Simulation summary

DFT (r2SCAN) run on GaMg₃Sb₃ (space group P2/m) finished: E_form = -0.36 eV/atom
DFT (r2SCAN) run on TaBa₂TlO₆ (space group R3̄) finished: conduction-band effective mass = 0.38 m_0
r²SCAN+rVV10 run on Sn₅Sr₁₃Te₁₈ (space group Cm) finished: E_form = -1.53 eV/atom
DFT (r2SCAN) run on Tl₉Te₇ (space group C2/m) finished: density = 8.39 g/cm^3, signed distance to the hull of all other phases (positive above) = 23 meV per atom, energy of cohesion = 2.46 eV/atom, total density of states (TDOS) at EF = 0.27 per eV per atom
hybrid DFT (HSE06) run on Ca₂SrPN (space group Cc) finished: calculated minimum direct energy gap = 1.91 eV
DFT (r2SCAN) run on ZnF₂ (space group I4/m), temperature: 300 finished: κL along the highest-κ direction at 300 K (r2SCAN, BTE) = 7.79 W m-1 K-1, minimum over directions of the r2SCAN lattice thermal conductivity (LTC) at 300 K = 2.92 W m-1 K-1, lattice thermal conductivity anisotropy κ_max/κ_min at 300 K (r2SCAN) = 2.7, κL (avg., isotopically pure, 300 K, r2SCAN-BTE) = 4.57 W m-1 K-1, average relative linewidth ⟨Γ/ω⟩ at 300 K from the r2SCAN phonon Boltzmann equation = 3.8 %, phonon MFP at 50% of cumulative κL at 300 K from the Boltzmann transport equation with r2SCAN = 26.0 nm
DFT (PBEsol) run on TlPt (space group P6₃/mmc) finished: line resistivity at 8 nm linewidth and 300 K (square cross-section) = 20.4 μΩ cm
DFT (r2SCAN) run on AuNaSi (space group P6̄m2) finished: density = 7.09 g/cm^3, energy of cohesion = 3.27 eV/atom, total density of states (TDOS) at EF = 0.251 per eV per atom
DFT (PBEsol) run on Sr2Hg2I (space group P63/mmc) finished: mean atomic volume = 34.7 A^3/atom
r²SCAN+D4 run on LiICl4 (space group C2/c) finished: mean atomic volume = 25.4 A^3/atom
DFT (r2SCAN) run on CsScMo2O8 (space group P-3m1) finished: E_form = -2.59 eV/atom
DFT (PBEsol) run on ThNd₂N₃ (space group I4/mmm) (remark: 4f moments left out) finished: magnetization M = 0.00 μB per atom
hybrid DFT (HSE06) run on SnN₂H₂ (space group I4̄2d) finished: calculated minimum direct energy gap = 3.02 eV
DFT (r2SCAN) run on BeCu₂Pt₂Si (space group P4/mmm) finished: E_form = -0.25 eV/atom
r²SCAN+rVV10 run on ZnSb2O4 (space group I222) finished: density = 5.83 g/cm^3, signed distance to the hull of all other phases (positive above) = 50 meV per atom, energy of cohesion = 4.14 eV/atom
DFT (r2SCAN) run on LiNaBr₂ (space group Pmn2₁) finished: density = 2.80 g/cm^3, signed distance to the hull of all other phases (positive above) = 44 meV per atom, energy of cohesion = 3.06 eV/atom